Computed values

[r²SCAN] rhombohedral Zr8C3ON3 (#166): reflectance (450 nm) = 31 %, reflectance (550 nm) = 53 %, reflectance (633 nm) = 60 %, reflectance (650 nm) = 60 %
[r²SCAN] tetragonal Y2RuAu (#123): reflectance (450 nm) = 45 %, reflectance (550 nm) = 54 %, reflectance (633 nm) = 54 %, reflectance (650 nm) = 55 %
[r²SCAN] tetragonal CaPt2AlGe (#129): reflectance (450 nm) = 42 %, reflectance (550 nm) = 62 %, reflectance (633 nm) = 67 %, reflectance (650 nm) = 67 %
[r²SCAN] tetragonal Sc5Ni4Pd (#123): reflectance (450 nm) = 34 %, reflectance (550 nm) = 32 %, reflectance (633 nm) = 42 %, reflectance (650 nm) = 45 %